First-principles data

According to MS2, AgPd (P3m1, no. 156) ((11-20)-plane biaxial strain: +2.4%) has a density of states within about 0.2 eV of the Fermi energy of 0.751 states/eV per atom and a mean magnitude of the group velocity on the Fermi surface of 4.449 10⁵ m/s.

According to LDA, PdNiSi2 (Pmn21, no. 31) has a density of states within about 0.2 eV of the Fermi energy of 0.267 states/eV per atom.

According to vdW-DF-C09, Fe4Mn (I4/mmm, no. 139) has a density of states within about 0.2 eV of the Fermi energy of 1.020 states/eV per atom, a spin polarisation in the vicinity of the Fermi level of 43.84 % and a largest on-site spin moment of 2.225 μ_B.

At the PBE level, Se (Pm-3m) (+3.6% biaxial strain in the (001) plane) shows a density of states within about 0.2 eV of the Fermi energy of 0.567 states/eV per atom and an average in-plane stress (σxx + σyy)/2 (tensile > 0) of 3.880 GPa.

According to LDA, ordered Sn0.5Ge0.5 (P63/mmc, no. 194) has a density of states within about 0.2 eV of the Fermi energy of 0.532 states/eV per atom and a mean magnitude of the group velocity on the Fermi surface of 9.816 10⁵ m/s.

According to PBE+D3(BJ), AlB2N2P (Imm2, no. 44) ((001)-plane biaxial strain: -3.6%) has a density of states within about 0.2 eV of the Fermi energy of 0.104 states/eV per atom.

According to PBEsol, RuPtO4 (Cmmm, no. 65) has a density of states within about 0.2 eV of the Fermi energy of 0.617 states/eV per atom.

At the PBEsol level, SnTi4C3Ge2 (P3m1, no. 156) shows a density of states within about 0.2 eV of the Fermi energy of 0.536 states/eV per atom.

At the r2SCAN level, Mg3Sb2As2P2 (Cmm2, no. 35) ([010] axis strained uniaxially by +0.5%) shows a density of states within about 0.2 eV of the Fermi energy of 0.226 states/eV per atom, an energy relative to the unstrained structure of 0.043 meV atom⁻¹ and a stress along the uniaxial loading direction (positive for tension) of 0.171 GPa.

At the PBEsol level, Cu (Fm-3m, no. 225) shows a density of states within about 0.2 eV of the Fermi energy of 0.296 states/eV per atom, a mean magnitude of the group velocity on the Fermi surface of 10.98 10⁵ m/s and a Tm of 1404 K. In the lab, Cu (Fm-3m) shows a melting point of 1358 K (99.9% pure).

According to PBE, Ti2NbVN4 (C2/m) has a density of states within about 0.2 eV of the Fermi energy of 0.476 states/eV per atom.

At the PBE level, Hf5Al2C3 (R-3m) (remark: doubtful) shows a density of states within about 0.2 eV of the Fermi energy of 0.244 states/eV per atom.

According to r2SCAN, HfZr2N3 (Immm) (-1% biaxial strain in the (100) plane) has a density of states within about 0.2 eV of the Fermi energy of 0.310 states/eV per atom, an energy relative to the unstrained structure of 4.106 meV atom⁻¹ and an average in-plane stress (σxx + σyy)/2 (tensile > 0) of -5.618 GPa.

At the PBEsol level, IrCu2Al6 (P2/m, no. 10) (P = 8 GPa) shows a density of states within about 0.2 eV of the Fermi energy of 0.310 states/eV per atom.

At the optB88-vdW level, MoReS2Se2 (P-6m2) (+1% uniaxial strain along [1-100]) shows a density of states within about 0.2 eV of the Fermi energy of 0.417 states/eV per atom.

According to PBEsol, ordered PtSi0.5Ge0.5 (Pmc21, no. 26) (cell parameters taken from Ni2SiGe) has a density of states within about 0.2 eV of the Fermi energy of 0.197 states/eV per atom.

According to PBE, ordered Ga0.5Al0.5Ru (Fm-3m, no. 225) (cell parameters taken from GaNi2Al) has a density of states within about 0.2 eV of the Fermi energy of 0.695 states/eV per atom and a mean magnitude of the group velocity on the Fermi surface of 5.712 10⁵ m/s.

According to r2SCAN+rVV10, AgCuNiSn (R3m, no. 160) has a density of states within about 0.2 eV of the Fermi energy of 0.395 states/eV per atom.

At the LDA level, SrAg2Hg (Cmcm) (+3.6% uniaxial strain along [001], other dimensions held) shows a density of states within about 0.2 eV of the Fermi energy of 0.407 states/eV per atom.

At the PBE level, LaYNi2O6 (P4/mmm) shows a density of states within about 0.2 eV of the Fermi energy of 0.238 states/eV per atom.

At the r2SCAN+rVV10 level, ordered NiSi0.25Ge0.75 (Cm, no. 8) shows a density of states within about 0.2 eV of the Fermi energy of 0.341 states/eV per atom.

At the LDA level, MgCrPBr (Pmm2, no. 25) shows a density of states within about 0.2 eV of the Fermi energy of 0.371 states/eV per atom, a mean magnitude of the group velocity on the Fermi surface of 3.069 10⁵ m/s, a spin polarisation in the vicinity of the Fermi level of 99.72 % and a largest on-site spin moment of 3.592 μ_B.

At the PBE level, ordered Co2Ti0.5Zr0.5Si2 (C2/m, no. 12) shows a density of states within about 0.2 eV of the Fermi energy of 0.537 states/eV per atom.

At the PBEsol level, PtHg3Se3Te (P4/mmm, no. 123) (cell parameters taken from PtPb3Se3Te) (remark: doubtful) shows a density of states within about 0.2 eV of the Fermi energy of 0.607 states/eV per atom.

At the PBE level, CuGaBS4 (I-4) shows a density of states within about 0.2 eV of the Fermi energy of 0.503 states/eV per atom.

According to r2SCAN+rVV10, β-Cr2N (P-31m) (-0.75% biaxial strain in the (0001) plane) has a density of states within about 0.2 eV of the Fermi energy of 0.990 states/eV per atom.

According to PBE, CuMn2O3 (I4/mmm, no. 139) has a density of states within about 0.2 eV of the Fermi energy of 0.438 states/eV per atom, a spin polarisation in the vicinity of the Fermi level of 60.45 % and a largest on-site spin moment of 4.167 μ_B.

At the PBE level, Co2NiSi6 (Immm, no. 71) shows a density of states within about 0.2 eV of the Fermi energy of 0.208 states/eV per atom.

At the PBE level, Ni4PtSi3 (R3) shows a density of states within about 0.2 eV of the Fermi energy of 0.490 states/eV per atom.

According to PBE, Sc2Tl (P63/mmc, no. 194) has a density of states within about 0.2 eV of the Fermi energy of 1.449 states/eV per atom.

According to PBE, TaC (P63/mmc, no. 194) has a density of states within about 0.2 eV of the Fermi energy of 0.436 states/eV per atom.

At the r2SCAN level, Ni2NCl (P-4m2) shows a density of states within about 0.2 eV of the Fermi energy of 0.361 states/eV per atom and a mean magnitude of the group velocity on the Fermi surface of 1.361 10⁵ m/s.